We ran r²SCAN on Ca4Pd3Zn in No. 25 and found that its D(EF) is 0.48 per eV per atom.